1. O vacancy near the interface of amorphous HfO₂ on single-layer WSe₂, 3.2 Å deep in the a-HfO₂ layer measured from interface 1, bonded to 3 Hf: HISS (remark: one site in one model; shallow levels aren't counted; a nearby site is lower; a lower state of another sort isn't counted; the defect moves or rebonds away from this site; a lower structure may be missing) stable defect charge at EF = EV of 1L-WSe₂ 2 e, stable charge state with the Fermi level at the conduction band minimum of monolayer WSe₂ 1 e